DFT results

Within r²SCAN, Dy-doped tetragonal (P42/nmc) ZrO2 with Dy on 18.8% of cation sites and compensating vacancies on 4.69% of O sites (stress-free, Zr26Dy6O61 SQS supercell, one configuration) (remark: not checked against measurements; the tetragonal cell is distorted, and is tetragonal only on average; nearer to cubic than to tetragonal) is found to have a direction-averaged optical permittivity of 4.86.
Within GGA-PBEsol, monoclinic (P21/c) ZrO2 with Ti on 9.38% of the cation sites (stress-free, one quasi-random Zr29Ti3O64 cell) (remark: not checked against measurements) is found to have a direction-averaged optical permittivity of 5.48.
monoclinic (P21/c) Hf0.5Zr0.5O2 with Ca on 3.12% of the cation sites and compensating vacancies on 1.56% of the O sites (stress-free, one quasi-random Zr16Hf15CaO63 cell) was studied in LDA (remark: not checked against measurements), where its direction-averaged optical permittivity equals 5.07.
tetragonal ZrO2 (P42/nmc) with cation sites 3.12% occupied by Si and O sites 1.56% vacant, uncompensated (stress-free, Zr31SiO63 SQS supercell, one configuration) was studied in LDA (remark: not checked against measurements), where its direction-averaged optical permittivity equals 5.81.
tetragonal (P42/nmc) HfO2 with Gd on 12.5% of the cation sites and compensating vacancies on 3.12% of the O sites (clamped to the polar phase's (111) plane at -2% biaxial strain, in its own lowest orientation, one quasi-random Hf28Gd4O62 cell) was studied in LDA (remark: not checked against measurements; the tetragonal cell is distorted, and is tetragonal only on average), where its direction-averaged optical permittivity equals 5.09.
Si-substituted tetragonal ZrO2 (P42/nmc) with a dopant cation fraction of 12.5% and dopant clustering on neighboring sites (variable-cell relaxation to zero stress, Zr28Si4O64 supercell) was studied in HSE (remark: not checked against measurements; the tetragonal cell is distorted, and is tetragonal only on average), where its direction-averaged optical permittivity equals 4.53.
vacancy-compensated Mn-doped Pca2₁ ZrO2, Mn on 3.12% of cation sites and vacancies on 1.56% of O sites (stress-free, Zr31MnO63 SQS supercell, one configuration) was studied in r2SCAN+rVV10 (remark: not checked against measurements), where its direction-averaged optical permittivity equals 5.04.
Ti-alloyed polar Pca2₁ Hf0.5Zr0.5O2 with Ti on 6.25% of cation sites ((111) film, +3% epitaxial strain, one Hf15Zr15Ti2O64 SQS supercell) was studied in LDA (remark: not checked against measurements), where its direction-averaged optical permittivity equals 5.43.